BiO₆RbTi₂ (Imm2, orthorhombic) by r²SCAN+rVV10 => density 6.31 g/cm³, cohesive energy 5.70 eV/atom
Cl₂ISb (P2₁/m, monoclinic) by r²SCAN+rVV10 => density 4.09 g/cm³, energy above competing phases 24 meV/atom, cohesive energy 2.55 eV/atom
C₂NV₄ (P4₁22, tetragonal), spin-restricted by DFT-r2SCAN => density 5.82 g/cm³, cohesive energy 6.34 eV/atom, states at Fermi level 0.645 per eV per atom
Eu₃LiN₂ (P3̄m1, trigonal) by DFT-r2SCAN => density 6.04 g/cm³, energy above competing phases 1 meV/atom, cohesive energy 3.82 eV/atom, states at Fermi level 0.90 per eV per atom
Be₂C₂Hf (P3̄m1, trigonal) by DFT-r2SCAN => density 7.98 g/cm³, energy above competing phases 54 meV/atom, cohesive energy 6.39 eV/atom, states at Fermi level 0.05 per eV per atom
TlYb2F6 (I-42m) by DFT-r2SCAN => density 6.45 g/cm³, energy above competing phases 6 meV/atom, cohesive energy 4.93 eV/atom, states at Fermi level 1.05 per eV per atom
Cu₄Ti₃ (I4/mmm, tetragonal) by DFT-r2SCAN => density 6.89 g/cm³, energy above competing phases -3 meV/atom, cohesive energy 4.37 eV/atom, states at Fermi level 0.35 per eV per atom
SbTeI (antimony telluroiodide) (C2/m, monoclinic) by r²SCAN+rVV10 => density 5.83 g/cm³, energy above competing phases -27 meV/atom, cohesive energy 2.51 eV/atom [measured: SbTeI (orthorhombic): density 5.96 g/cm³ (X-ray density)]
F₆LiNiRu (P312, trigonal) by r²SCAN+rVV10 => density 4.94 g/cm³, energy above competing phases 26 meV/atom, cohesive energy 4.37 eV/atom
La₂MnO₆V (P2₁/c, monoclinic) by r²SCAN+U => density 6.36 g/cm³, energy above competing phases -2 meV/atom
Cr4F11 (C2/c) by DFT-r2SCAN => density 3.43 g/cm³, energy above competing phases 42 meV/atom, cohesive energy 4.57 eV/atom
TiMo (Pm-3m) by r²SCAN+rVV10 => density 7.68 g/cm³, cohesive energy 5.46 eV/atom, states at Fermi level 1.79 per eV per atom
FeLiO₄Sn (Cmc2₁, orthorhombic) by r²SCAN+U => density 5.30 g/cm³, energy above competing phases 19 meV/atom [measured: FeLiO4Sn (ramsdellite, Pnma): density 5.32 g/cm³ (powder, high-temperature form)]
ZnSO4 (P3121) by DFT-r2SCAN => density 3.42 g/cm³, cohesive energy 4.19 eV/atom [measured: ZnSO4 (Pnma): cohesive energy 2389 kJ/mol (atomisation enthalpy at 298 K); ZnSO4 (orthorhombic, Pnma): density 3.8 g/cm³ (298 K)]
Rh₂SnW₇ (P4/mmm, tetragonal) by DFT-PBE => density 16.35 g/cm³, energy above competing phases 126 meV/atom, cohesive energy 7.34 eV/atom, states at Fermi level 0.53 per eV per atom
NiSb₂O₆ (nickel antimonate) (P4₂/mnm, tetragonal) by DFT-r2SCAN => density 6.60 g/cm³, cohesive energy 4.49 eV/atom
Li₂S₃Zr (C2/m, monoclinic) by DFT-PBE => density 3.06 g/cm³, energy above competing phases 21 meV/atom, cohesive energy 4.60 eV/atom
Cr₂FeNaO₈ (C2/m, monoclinic) by DFT-PBE => density 3.03 g/cm³, energy above competing phases -25 meV/atom, cohesive energy 4.99 eV/atom
TlRu(SO4)2 (R-3) by DFT-r2SCAN => density 4.96 g/cm³, energy above competing phases -31 meV/atom, cohesive energy 4.39 eV/atom
CaO₉Ti₄ (P4, tetragonal) by DFT-r2SCAN => density 3.98 g/cm³, cohesive energy 6.48 eV/atom
NiPY (P6₃/mmc, hexagonal) by DFT-r2SCAN => density 5.87 g/cm³, energy above competing phases -55 meV/atom, cohesive energy 5.39 eV/atom, states at Fermi level 0.47 per eV per atom
AlLa₃ (Pnma, orthorhombic) by DFT-r2SCAN => density 5.80 g/cm³, energy above competing phases 98 meV/atom, cohesive energy 4.01 eV/atom, states at Fermi level 0.96 per eV per atom [measured: AlLa3 (hexagonal, P63/mmc): density 5.971 g/cm³ (X-ray density)]
TiGaGe (I41/amd) by DFT-r2SCAN => density 6.65 g/cm³, energy above competing phases 80 meV/atom, cohesive energy 4.19 eV/atom, states at Fermi level 0.27 per eV per atom
CdPd (P4/mmm, tetragonal) by DFT-r2SCAN => density 10.75 g/cm³, cohesive energy 3.05 eV/atom, states at Fermi level 0.23 per eV per atom